First-principles data

Task: estimate the HISS result for a peroxide defect formed by hole self-trapping (charge state +2) in a-InGaZnO4 (cooling rate 3 K/ps) (remark: a learned potential made the glass; not checked against measurements, and a related check on crystals missed).
Answer: σ[ε(+2/0)] across sites at the VBM 0.18 eV and inter-site SD of the +2/0 charge transition level (CTL) with respect to E_VBM, for sites at the top of the VB 0.16 eV